DFT results

r2SCAN+D3(BJ) run on GaS (gallium sulfide), nanosheet (remark: doubtful) finished: hole conductivity effective mass (directional harmonic mean) = 3.671 m₀
DFT-PBE run on cubic perovskite CsCaF₃, +2% (001) biaxial strain (remark: doubtful) finished: hole conductivity effective mass (directional harmonic mean) = 3.695 m₀
DFT-PBEsol run on monoclinic ordered Sn₀.₇₅Ge₀.₂₅O₂ (P2, No. 3), -1% uniaxial deformation along [010] (remark: doubtful) finished: hole conductivity effective mass (directional harmonic mean) = 2.233 m₀
DFT-PBEsol run on trigonal ZrSi₄C₅ (P3m1, No. 156) finished: hole conductivity effective mass (directional harmonic mean) = 0.433 m₀
DFT-r2SCAN run on beta-MgCl₂ (P3̄m1, No. 164), +1.5% (0001) biaxial strain finished: hole conductivity effective mass (directional harmonic mean) = 1.305 m₀
DFT (LDA) run on rhombohedral InBiC₃N₆ (R3c, No. 161) finished: hole conductivity effective mass (directional harmonic mean) = 2.427 m₀
GLLB-SC run on HPbOCl (Pnma), +6.75% shear strain between [001] and [010] (remark: doubtful) finished: hole conductivity effective mass (directional harmonic mean) = 1.609 m₀
DFT (LDA) run on RbKMnF4 (I4mm), +3% biaxial strain in the (100) plane finished: hole conductivity effective mass (directional harmonic mean) = 1.354 m₀, max. atomic spin moment ms = 4.877 μB